Calculated properties

DFT (r2SCAN) gives Al4 Cu15 Ge1 (P4/mmm) a mean Bader basin volume (Cu) of 13.3 Å³, a mean Bader basin volume (Al) of 7.2 Å³ and a mean Bader basin volume (Ge) of 14.8 Å³. DFT (r2SCAN) gives Mg1 Ni1 Tb1 (Cmcm) a mean Bader basin volume (Tb) of 19.3 Å³, a mean Bader basin volume (Mg) of 21.2 Å³ and a mean Bader basin volume (Ni) of 22.9 Å³. DFT (r2SCAN) gives Ce6PuMg2 (C2/m) a mean Bader basin volume (Ce) of 29.5 Å³, a mean Bader basin volume (Pu) of 21.4 Å³ and a mean Bader basin volume (Mg) of 26.5 Å³. DFT (r2SCAN) predicts that La2 Pd5 Pt1 (Pbam) has a mean Bader basin volume (La) of 17.9 Å³, a mean Bader basin volume (Pd) of 18.4 Å³ and a mean Bader basin volume (Pt) of 21.0 Å³. DFT (r2SCAN) predicts that Ag1 Al12 Ga6 (R-3) has a mean Bader basin volume (Ag) of 21.9 Å³, a mean Bader basin volume (Ga) of 21.6 Å³ and a mean Bader basin volume (Al) of 15.0 Å³. DFT (r2SCAN) gives Heusler Co2NbAl (Fm-3m) a mean Bader basin volume (Co) of 16.0 Å³, a mean Bader basin volume (Nb) of 13.3 Å³ and a mean Bader basin volume (Al) of 7.0 Å³. DFT (r2SCAN) predicts that AgGaAl (P3m1) has a mean Bader basin volume (Ag) of 19.7 Å³, a mean Bader basin volume (Ga) of 18.2 Å³ and a mean Bader basin volume (Al) of 12.2 Å³. r2SCAN+U gives Ca1 Cl2 Cu1 O2 Sr1 (I4mm) a mean Bader basin volume (Sr) of 16.4 Å³, a mean Bader basin volume (Ca) of 12.6 Å³, a mean Bader basin volume (Cu) of 9.4 Å³, a mean Bader basin volume (O) of 12.4 Å³ and a mean Bader basin volume (Cl) of 27.7 Å³. DFT (r2SCAN) predicts that O6 Pa1 Ti2 (P-31m) has a mean Bader basin volume (Pa) of 15.8 Å³, a mean Bader basin volume (Ti) of 7.2 Å³ and a mean Bader basin volume (O) of 13.0 Å³. DFT (r2SCAN) predicts that Fe3 Zr1 (R-3m) has a mean Bader basin volume (Zr) of 14.5 Å³ and a mean Bader basin volume (Fe) of 14.2 Å³. DFT (r2SCAN) gives Rh5SnGe (P4/mmm) a mean Bader basin volume (Rh) of 16.2 Å³, a mean Bader basin volume (Sn) of 14.2 Å³ and a mean Bader basin volume (Ge) of 12.0 Å³. DFT (r2SCAN) predicts that Na4 O16 Th1 W4 (I4_1/a) has a mean Bader basin volume (Na) of 8.8 Å³, a mean Bader basin volume (Th) of 16.8 Å³, a mean Bader basin volume (W) of 10.9 Å³ and a mean Bader basin volume (O) of 16.7 Å³. r2SCAN+rVV10 predicts that CdS (I4/m) has a mean Bader basin volume (Cd) of 21.5 Å³ and a mean Bader basin volume (S) of 31.7 Å³. DFT (r2SCAN) gives C2 Pa2 Rh1 (I4/mmm) a mean Bader basin volume (Pa) of 17.9 Å³, a mean Bader basin volume (Rh) of 19.6 Å³ and a mean Bader basin volume (C) of 11.8 Å³. DFT (r2SCAN) gives SrCaPd2Zn2 (P-3m1) a mean Bader basin volume (Sr) of 20.2 Å³, a mean Bader basin volume (Ca) of 13.8 Å³, a mean Bader basin volume (Pd) of 29.4 Å³ and a mean Bader basin volume (Zn) of 20.7 Å³. DFT (r2SCAN) gives CsCl-type TmAu (Pm-3m) a mean Bader basin volume (Tm) of 15.4 Å³ and a mean Bader basin volume (Au) of 28.2 Å³. DFT (r2SCAN) gives B12 Eu1 H12 (P31c) a mean Bader basin volume (Eu) of 19.6 Å³, a mean Bader basin volume (B) of 6.5 Å³ and a mean Bader basin volume (H) of 10.4 Å³. r2SCAN+rVV10 gives K2 La2 Pa1 Se6 (C2/m) a mean Bader basin volume (K) of 22.5 Å³, a mean Bader basin volume (La) of 22.4 Å³, a mean Bader basin volume (Pa) of 21.6 Å³ and a mean Bader basin volume (Se) of 41.8 Å³. DFT (r2SCAN) gives Fe5 Ni1 Pt6 (Cmmm) a mean Bader basin volume (Fe) of 9.9 Å³, a mean Bader basin volume (Ni) of 10.4 Å³ and a mean Bader basin volume (Pt) of 17.6 Å³. r2SCAN+rVV10 gives CsSnI2Br perovskite (P4/mmm) a mean Bader basin volume (Cs) of 45.3 Å³, a mean Bader basin volume (Sn) of 22.9 Å³, a mean Bader basin volume (I) of 53.2 Å³ and a mean Bader basin volume (Br) of 43.4 Å³. DFT (r2SCAN) predicts that Ba1 H3 Na1 Pd1 (P6_3/mmc) has a mean Bader basin volume (Na) of 9.6 Å³, a mean Bader basin volume (Ba) of 27.7 Å³, a mean Bader basin volume (Pd) of 25.7 Å³ and a mean Bader basin volume (H) of 11.2 Å³. r2SCAN+rVV10 gives In1 O1 Sr3 (C2/c) a mean Bader basin volume (Sr) of 24.1 Å³, a mean Bader basin volume (In) of 69.1 Å³ and a mean Bader basin volume (O) of 17.8 Å³. r2SCAN+rVV10 gives ordered Hf0.5Ti0.5S3 (Pm) a mean Bader basin volume (Hf) of 11.6 Å³, a mean Bader basin volume (Ti) of 9.0 Å³ and a mean Bader basin volume (S) of 22.6 Å³. DFT (r2SCAN) gives Mg6Au5Sn (Immm) a mean Bader basin volume (Mg) of 5.9 Å³, a mean Bader basin volume (Au) of 30.8 Å³ and a mean Bader basin volume (Sn) of 30.3 Å³. r2SCAN+rVV10 predicts that RbNaTiS3 (Cmcm) has a mean Bader basin volume (Rb) of 29.9 Å³, a mean Bader basin volume (Na) of 9.1 Å³, a mean Bader basin volume (Ti) of 9.6 Å³ and a mean Bader basin volume (S) of 34.9 Å³. DFT (r2SCAN) predicts that TlLa(SeO3)2 (C2/c) has a mean Bader basin volume (Tl) of 30.5 Å³, a mean Bader basin volume (La) of 18.2 Å³, a mean Bader basin volume (Se) of 15.6 Å³ and a mean Bader basin volume (O) of 16.2 Å³. DFT (r2SCAN) predicts that ZrPS (Immm) has a mean Bader basin volume (Zr) of 12.5 Å³, a mean Bader basin volume (P) of 20.8 Å³ and a mean Bader basin volume (S) of 21.1 Å³. r2SCAN+rVV10 predicts that Br2 Cl1 Cu2 Tl1 (Cmcm) has a mean Bader basin volume (Tl) of 31.6 Å³, a mean Bader basin volume (Cu) of 13.9 Å³, a mean Bader basin volume (Br) of 33.0 Å³ and a mean Bader basin volume (Cl) of 24.0 Å³. DFT (r2SCAN) gives Ag1 Pd8 Sb2 (Immm) a mean Bader basin volume (Pd) of 16.7 Å³, a mean Bader basin volume (Ag) of 15.4 Å³ and a mean Bader basin volume (Sb) of 16.8 Å³. DFT (r2SCAN) gives Ni3 Si1 Ti2 (P6_3/mmc) a mean Bader basin volume (Ti) of 10.2 Å³, a mean Bader basin volume (Ni) of 13.3 Å³ and a mean Bader basin volume (Si) of 13.8 Å³. DFT (r2SCAN) gives Na2Cd3Si3O10 (C2/c) a mean Bader basin volume (Na) of 8.6 Å³, a mean Bader basin volume (Cd) of 15.4 Å³, a mean Bader basin volume (Si) of 2.8 Å³ and a mean Bader basin volume (O) of 15.9 Å³. DFT (r2SCAN) gives Y2Zn2Te (R-3m) a mean Bader basin volume (Y) of 17.1 Å³, a mean Bader basin volume (Zn) of 22.8 Å³ and a mean Bader basin volume (Te) of 41.3 Å³.